{"formula": "LiN", "sg": "Immm", "xc": "r2SCAN", "calculated density [g/cm³]": 1.91, "energy above the convex hull of competing phases [meV per atom]": -40, "DOS at E_F [per eV per atom]": 0.18}
{"formula": "LaKTe2", "sg": "R-3m", "xc": "r2SCAN", "remark": "without LO-TO splitting", "maximum zone-center phonon frequency (no LO-TO splitting) [1/cm]": 147}
{"formula": "VZrAs", "sg": "I4/mmm", "xc": "PBEsol", "E_f [eV atom⁻¹]": -0.92}
{"formula": "WK2O4", "sg": "Fd-3m", "case": "temperature: 300", "xc": "Boltzmann equation in PET-MAD, on a structure that the potential relaxed and DFT didn't", "directionally averaged lattice contribution to the thermal conductivity at 300 K (MLFF + BTE) [W/mK]": 1.69, "lattice thermal conductivity along the most conductive direction at 300 K from the Boltzmann transport equation with a machine-learned potential [W/mK]": 1.69, "lattice thermal conductivity along the least conductive direction at 300 K (BTE, machine-learned potential) [W/mK]": 1.69, "κ_ph anisotropy ratio (max/min, 300 K, MLFF + BTE)": 1.00, "isotopically pure mean κ_L at 300 K (MLIP, BTE) [W/mK]": 1.70, "average phonon linewidth-to-frequency ratio at 300 K from the Boltzmann transport equation with a machine-learned interatomic potential [%]": 4.6}
{"formula": "rhodplumsite (Pb2Rh3S2)", "xc": "r2SCAN, from the Fermi surface", "mean intraband plasma frequency [eV]": 2.74}
{"formula": "Bi2NbO4(AsO4)", "sg": "I-4", "xc": "r2SCAN", "E_f [eV atom⁻¹]": -1.86}
{"formula": "WBa2O5", "sg": "P4mm", "xc": "r2SCAN", "calculated density [g/cm³]": 6.27, "energy above the convex hull of competing phases [meV per atom]": 95, "cohesive energy (E_coh) [eV atom⁻¹]": 6.14}
{"formula": "Th2PON", "sg": "I-4m2", "xc": "a calculation of effective masses (r2SCAN on HSE06's structure, without spin-orbit coupling)", "lowest hole effective mass in any crystal direction [m0]": 0.34, "maximum eigenvalue of the hole effective-mass tensor [m0]": 1.80, "vertical energy spacing from the valence band edge to the next band below [eV]": 0.00, "smallest splitting between the lowest and next conduction bands near the conduction band minimum [eV]": 0.12, "minimum energy spacing between the highest and second-highest valence bands near the band edge [eV]": 0.00}
{"formula": "CeCl2F6", "sg": "I-42m", "xc": "r2SCAN+rVV10", "calculated density [g/cm³]": 3.91, "energy above the convex hull of competing phases [meV per atom]": 129, "cohesive energy (E_coh) [eV atom⁻¹]": 3.71}
{"formula": "ThCoH5", "sg": "R32", "xc": "r2SCAN", "E_f [eV atom⁻¹]": -0.41}
{"formula": "PbGaO4B", "sg": "Pnma", "xc": "HSE06", "calculated lowest direct bandgap [eV]": 4.45, "calculated energy gap including spin-orbit interaction [eV]": 4.16}
{"formula": "InTl2Ca", "sg": "P4/mmm", "case": "wavelength: 633, thickness: 10", "xc": "PBEsol, for the best-conducting or the mean polarisation", "first plasmon energy E_p (best-conducting or mean polarisation) [eV]": 10.31}
{"formula": "NbZr3C2N2", "sg": "R-3m", "xc": "r2SCAN", "net magnetic moment μ [μB per atom]": 0.00}
{"formula": "IrLu3", "sg": "Pnma", "xc": "r2SCAN, from the Fermi surface", "mean intraband plasma frequency [eV]": 2.21}
{"formula": "K2ZnC2O6", "sg": "C2/m", "xc": "r2SCAN", "modulus of rigidity [GPa]": 16, "Young's modulus E [GPa]": 44}
{"formula": "MoSi2P4", "sg": "P63/mmc", "xc": "r2SCAN+rVV10 with independent particles and HSE06's gap, where absorption reaches 1 per μm", "remark": "by direct transitions alone, 0.05 eV above the indirect gap", "photon energy at α = 1 × 10⁴ cm⁻¹ [eV]": 1.19}